{"formula": "Pd3Bi2S2", "sg": "I213", "case": "(211) surface, ending in S over PdBi, Pd, Pd and Pd", "xc": "r2SCAN", "WF [eV]": 4.54}
{"formula": "hexagonal Y3Zr3CuTe2(11-20) surface", "sg": "#189", "case": "Zr termination above 2 Y", "xc": "r2SCAN", "WF [eV]": 3.25}